Simulation summary

compound	symmetry	theory	shear modulus [GPa]	Young's modulus [GPa]	Poisson ratio	density [g/cm³]	hydrostatic bulk modulus [GPa]	universal anisotropy index
BaSi₂As₂	#105	r2SCAN+rVV10	38.7	95.4	0.23	4.57	59.3	0.15
Sc₄Ge₂C	#139	DFT-r2SCAN	68.4	166	0.22	4.21	97.3	0.38
Bi₄MnS₇	#12	DFT-r2SCAN	22.6	56.5	0.25	6.21	36.5	1.2
Ba3CaZn2	P4/mmm	DFT-r2SCAN	11.6	28.3	0.22	4.00	16.9	0.08
YRu₆P₄	#187	DFT-r2SCAN	114	296	0.30	8.88	248	0.11
SrSnSe₃	#62	r2SCAN+rVV10	27.1	69.4	0.28	5.70	52.2	0.38
Ni3PdSi4	P21/m	DFT-r2SCAN	79.9	208	0.30	6.48	176	1.7
BaPd₄CuSb₂	#166	DFT-r2SCAN	26.1	70.8	0.36	8.72	78.1	0.62
V₃Mo₂Cr₂	#12	DFT-r2SCAN	85.6	220	0.29	7.83	171	0.71
Ca₂Zn₇Al	#115	DFT-r2SCAN	24.1	64.1	0.33	5.03	62.7	1.2
ZrTi₂O	#65	DFT-r2SCAN	97.4	241	0.24	5.69	152	0.16
VFe₂Co	#123	DFT-r2SCAN	89.6	227	0.26	7.68	160	0.40